MACE-MPA-0 (machine-learned potential) gives LaFe$_{2}$P$_{2}$ (space group I4/mmm, No. 139) (-1.6% biaxial strain parallel to (001)) a mean atomic volume of 15.6 Å³/atom.

PBEsol gives fluorite-type PtAl$_{2}$ a minimum optical phonon frequency ω$_{min}$ at the Γ point (imaginary modes negative) of 239.0 1/cm.

PBE predicts that MnFeCo$_{2}$ (space group P2/m, No. 10) has a mean atomic volume of 11.5 Å³/atom.

PBEsol predicts that TiRu$_{2}$Al (space group P4/mmm, No. 123) (+2% axial strain in the [001] direction) has a calculated electronic band gap of 0.00 eV.

r2SCAN gives a sheet of GeBiSbS4 (remark: doubtful) a CBM depth below vacuum of 6.00 eV.

GLLB-SC gives CdZnTiSe$_{4}$ (space group I$\bar{4}$, No. 82) (remark: doubtful) an electron effective mass m* of 0.78 m₀.

mBJ predicts that Mg$_{2}$SnGeN$_{4}$ (space group Pc, No. 7) has a directionally averaged hole effective mass (harmonic mean) of 0.783 m₀.

GLLB-SC gives 3C-SiC (space group F-43m) (-1.2% uniaxial strain along [001]) an electron effective mass m* of 0.30 m₀. Experimentally, unstrained SiC (zincblende, F-43m) has an electron mass of 0.31 m_e.

BLYP gives HfGeO$_{4}$ (space group Cmmm, No. 65) a shear sound speed (polycrystalline) of 3.779 km s⁻¹ and a Debye characteristic temperature from elastic data of 552.5 K.

PBEsol gives hexagonal close-packed Rh (at 6 GPa) (remark: without LO-TO splitting) a highest-frequency Γ mode without LO–TO splitting of 268 1/cm.

PBEsol predicts that CdNiTe$_{2}$ (space group Cm, No. 8) has a DOS near E$_{F}$ (about ±0.4 eV) of 0.814 states/eV per atom.

PBEsol gives KSnP (space group P6$_{3}$mc, No. 186) (using the KSnAs cell parameters) a bulk modulus of 21 GPa.

LDA gives In3GaO6 (space group R3) a lattice parameter a of 5.346 Å, a c of 14.08 Å, a calculated density of 7.293 g/cm^3 and a mean NN distance of 2.030 Å.

LDA predicts that wurtzite GaAs (space group P63mc) has a bulk modulus of 75 GPa. As measured, GaAs (zincblende, F-43m) has a bulk modulus of 74.8 GPa.

HSE06 gives Mg$_{2}$ZnS$_{3}$ (space group P$\bar{3}$m1, No. 164) a calculated direct band gap of 3.232 eV.

PBE predicts that Pt$_{5}$Ni$_{3}$Ge$_{2}$Si$_{6}$ (space group Pm, No. 6) (-2.4% axial strain in the [100] direction) has a DOS near E$_{F}$ (about ±0.4 eV) of 0.289 states/eV per atom, an elastic strain energy of 4.428 meV/atom and a σ (uniaxial, tension positive) of -4.152 GPa.